First-principles data

| Formula | Symmetry | Case | Theory | Remark | Highest zone-center phonon [cm-1] |
|---|---|---|---|---|---|
| PbCd2S3 | P3m1 | - | MACE-MPA-0 (machine-learned potential) | without LO-TO splitting | 273 |
| KGaS2 | C2 | - | PET-MAD-S 1.6 (machine-learned potential) | without LO-TO splitting | 399 |
| cubic Ni₃Ag | Pm-3m, no. 221 | - | PBEsol | without LO-TO splitting | 268 |
| rhombohedral Cd₃Sn₂SSe₄ | R3m, no. 160 | - | MACE-MPA-0 (machine-learned potential) | without LO-TO splitting | 227 |
| trigonal HgZn₃S₃Te | P3m1, no. 156 | - | Stillinger-Weber (force field) | without LO-TO splitting | 443 |
| tetragonal TiNi₂Ga | P4/mmm, no. 123 | in the TiNi₂Al lattice | PBEsol | without LO-TO splitting | 282 |
| tetragonal Pb₄SSe₂Te | I-42m, no. 121 | - | PET-MAD-S 1.6 (machine-learned potential) | without LO-TO splitting | 169 |
| Cs4Ta3NbO12 | Im-3m | - | SevenNet-0 (machine-learned potential) | without LO-TO splitting | 754 |